Calculated properties

When the (11-20) surface of La4Au2Ag3 in P-3m1 (10.2 Å film) is calculated with HSE06 (remark: doubtful: it includes the strain energy of another functional's geometry), the γ_surf is 0.83 J m-2.
We ran HSE06 on a neutral native gallium interstitial (Ga(i)) in AlCaGa2 in Pnma (32-atom cell) and found that its near-Fermi-level density of states (DOS, window half-width ≈ 0.4 eV) is 0.202 states/eV per atom.
When the O6TiZr2 (100) surface in P4_2/mnm (7.1 Å film) is calculated with r2SCAN+D3(BJ)-ATM, the γ_surf is 1.36 J m-2.
When In5ScTi4 in P4/mmm is calculated with MACE-MPA-0 (machine-learned potential), the shear modulus (VRH average) is 47.38 GPa, the Hill-averaged Young's modulus is 120.9 GPa, the elastic constant C11 is 148.7 GPa, the elastic constant C12 is 45.21 GPa, the elastic constant C13 is 72.78 GPa and the elastic constant C33 is 128.5 GPa.